Calculated properties

Crystal	Symmetry	System	Method	Remark	Result	observed
monoclinic hafnium(IV) oxide	P2_1/c	N_i-N_i associate, in its lowest form at each charge	r2SCAN	not checked against measurements	transition level above valence band (+2/0) 0.96 eV; pressure coefficient of the transition level's height above the valence band (+2/0) -10 meV/GPa; pressure coefficient of the transition level's depth below the conduction band (+2/0) 15 meV/GPa	-
a vacancy of Se in free-standing monolayer MoSSe (Janus 2H)	-	-	HSE06	such values missed their lab check	transition level above valence band (+1/0) -0.27 eV; transition level below conduction band (+1/0) 2.38 eV; transition level relative to the vacuum level (+1/0) -6.34 eV; transition level above valence band (0/-1) 1.57 eV; transition level below conduction band (0/-1) 0.54 eV; transition level relative to the vacuum level (0/-1) -4.50 eV	-
Cu2O	Pn-3m	interstitial Ni	r²SCAN with HSE06 band edges	a lower state may be missing; spin-orbit coupling matters here, and is left out; less sure for a partly filled d or f shell	transition level above valence band (+1/0) 0.91 eV; transition level below conduction band (+1/0) 1.12 eV	-
hexagonal cadmium monosulfide	-	B_i	HSE06	a lower state may be missing; this method missed its lab check	transition level above valence band (+3/+1) 1.48 eV; transition level below conduction band (+3/+1) 0.74 eV; transition level above valence band (+1/0) 2.12 eV; transition level below conduction band (+1/0) 0.11 eV	-
free-standing monolayer 2H-MoTe2 with N replacing Te next to a vacancy of Te in the opposite Te plane	-	-	r²SCAN+rVV10	such values missed their lab check	transition level above valence band (+1/0) 0.33 eV; transition level below conduction band (+1/0) 0.85 eV; transition level relative to the vacuum level (+1/0) -4.75 eV; transition level above valence band (0/-1) 0.95 eV; transition level below conduction band (0/-1) 0.22 eV; transition level relative to the vacuum level (0/-1) -4.13 eV	-
diamond cubic elemental silicon	Fd-3m	Cu_i, net spin 0 μB at charge +1 and 1 μB at charge 0	r2SCAN	depends on the cell's size; this method missed its lab check	transition level above valence band (+1/0) 0.65 eV; transition level below conduction band (+1/0) 0.12 eV	Si (Fd-3m): defect level below the conduction band 0.15 eV (for Cu, donor, interstitial Cu)
2H-MoSe2	P63/mmc	Sb on Se's site	r²SCAN+rVV10 with HSE06 band edges + a hydrogenic model with r²SCAN's band mass	this method missed its lab check	transition level above valence band (0/-1) 0.08 eV; transition level below conduction band (0/-1) 1.31 eV	-
cubic SrTiO3	Pm-3m	interstitial Mo	r²SCAN with HSE06 band edges	a lower state may be missing; less sure for a partly filled d or f shell; an unsure finite-size correction; the host's gap is unsure	transition level above valence band (+6/+5) 1.67 eV; transition level below conduction band (+6/+5) 1.66 eV	-
diamond (carbon)	-	Cu_C	DD-RSH-CAM	less sure for a partly filled d or f shell; a charge may not be stable; this method missed its lab check	transition level above valence band (+2/+1) 0.17 eV; transition level below conduction band (+2/+1) 5.38 eV	-
OH occupying one Se site in an unsupported 1T-phase HfSe2 monolayer	-	-	r²SCAN+rVV10+SOC	depends on the cell's size; one charge is never the lowest in HSE06 (negative U); such values missed their lab check	transition level above valence band (0/-1) 0.67 eV; transition level below conduction band (0/-1) 0.12 eV; transition level relative to the vacuum level (0/-1) -5.05 eV	-
beta-Si3N4	P63/m	interstitial Ti, net spin 2 μB at charge +2 and 3 μB at charge +1	DD-r²SCAN	-	transition level above valence band (+2/+1) 3.34 eV; transition level below conduction band (+2/+1) 3.61 eV	-
substitutional N on the Si site in freestanding MoSi2N4 monolayer	-	-	r²SCAN+rVV10	an unsure charge correction; such values missed their lab check	transition level above valence band (-1/-2) 1.96 eV; transition level below conduction band (-1/-2) -0.06 eV; transition level relative to the vacuum level (-1/-2) -3.51 eV	-